First-principles data

| crystal | space group | system | functional | remark | result |
|---|---|---|---|---|---|
| 4H-SiC | P6<sub>3</sub>mc | fluorine-on-carbon substitution adjacent to a vanadium-on-silicon substitution, 4H phase, S = 3/2 center at the C h site and Si k site, net charge +1 e, local symmetry close to C1 | DD-PBE0 on HSE06 geometries | this charge is never the stable one; a state with opposed spins is lower; the ground state is unsure | N↑ − N↓ summed over all C atoms 0.21 electrons; N↑ − N↓ summed over all F atoms 0.14 electrons; N↑ − N↓ summed over all Si atoms 0.67 electrons; N↑ − N↓ summed over all V atoms 1.97 electrons |
| diamond (C) | - | W<sub>C</sub> defect, S = 1 center with charge 0, pseudo-T<sub>d</sub> symmetry | r2SCAN on HSE06 geometries | - | N↑ − N↓ summed over all C atoms 0.69 electrons; N↑ − N↓ summed over all W atoms 1.31 electrons |